{"formula": "clean (100)-oriented TiN surface", "case": "MoF6 adsorbed on a full inhibitor layer of acetic acid (bound by AcOH → C2H3O2* + ½ H2; 5.6 per nm²), 1.78 nm² slab cell, gas phase at 10 Pa", "xc": "transition-state theory on rev-vdW-DF2//r2SCAN+rVV10", "remark": "not checked against measurements; each molecule is taken to wait as the bound ion; its electronic state is in doubt; the adsorbed precursor is ionized, so this holds only at about one per cell; with estimated vibrations", "log10 of the equilibrium fractional coverage by the intact molecule at 400 °C, ignoring reactions": -1.7}